## ZrRuFeSn intermetallic in F-43m, under uniaxial strain of +2.4% in the [110] direction, other dimensions fixed
MACE-MPA-0 (machine-learned potential) results
lowest optical phonon at the zone centre (negative if imaginary): 166.8 cm⁻¹

## Cd3STe3Zn in P3m1
Stillinger-Weber (force field) results
lowest optical phonon at the zone centre (negative if imaginary): 37.90 cm⁻¹

## TiNbMoZn intermetallic in P4mm, [001] axis strained uniaxially by -3%
GGA-PBEsol results
lowest optical phonon at the zone centre (negative if imaginary): 153.5 cm⁻¹

## CNNbZr in R3m
GGA-PBEsol results
lowest optical phonon at the zone centre (negative if imaginary): 158.5 cm⁻¹

## titanium zinc indium nitride (Ti4ZnInN2) in P-6m2, [1-100] axis strained uniaxially by -3%
r²SCAN results
lowest optical phonon at the zone centre (negative if imaginary): 78.20 cm⁻¹

## Hf3Rh6Zn2Ga intermetallic in Immm, under 15 GPa pressure
r²SCAN results
lowest optical phonon at the zone centre (negative if imaginary): 92.60 cm⁻¹

## cadmium mercury zinc telluride (Cd2HgZn3Te6) in P3m1
MACE-MPA-0 (machine-learned potential) results
lowest optical phonon at the zone centre (negative if imaginary): 18.64 cm⁻¹

## copper thallium oxide (CuTlO2) in R-3m
LDA results
lowest optical phonon at the zone centre (negative if imaginary): 107.0 cm⁻¹

## WGe2 (tungsten digermanide) in I4/mmm, under uniaxial strain of +1% in the [110] direction, other dimensions fixed
r²SCAN results
lowest optical phonon at the zone centre (negative if imaginary): 157.4 cm⁻¹

## YScSn2 intermetallic in Amm2
GGA-PBEsol results
lowest optical phonon at the zone centre (negative if imaginary): 71.58 cm⁻¹

## alpha-cristobalite germanium dioxide
LDA results
lowest optical phonon at the zone centre (negative if imaginary): 77.20 cm⁻¹

## HgNaSbSe4 in I-4, lattice parameters set to NaHgSbS4 values
r²SCAN results
lowest optical phonon at the zone centre (negative if imaginary): 29.38 cm⁻¹
mean electronic relative permittivity: 6.314
long-wavelength refractive index (mean over directions): 2.513